According to r2SCAN, YPt$_2$Al$_9$ (I4$_1$/amd) has a plasma frequency of 3.20 eV, a rms Fermi velocity of 4.27 ×10⁵ m/s, a resistivity times mean free path of 22.5 ×10⁻¹⁶ Ω m², a lowest plasma frequency of 2.80 eV, a highest plasma frequency of 3.88 eV and a resistivity times mean free path along best axis of 17.9 ×10⁻¹⁶ Ω m².